Simulation summary

Crystal; Case; Functional; Remark; log10(p_vap/Pa) at 25 °C; log10(p_vap/Pa) at 50 °C; log10(p_vap/Pa) at 100 °C; log10(p_vap/Pa) at 150 °C; Temperature giving 1 Torr saturation vapor pressure over the solid [K]
solid C4H10BCl3O (SMILES CC[O+](CC)[B-](Cl)(Cl)Cl); molecular crystal, space group Pbcn, 8 formula units per primitive cell; r²SCAN+rVV10//rev-vdW-DF2; "the same calculation in rev-vdW-DF2 missed its lab check on differences between like compounds; melting and decomposition are ignored"; -1.5; -0.2; 1.8; 3.4; 382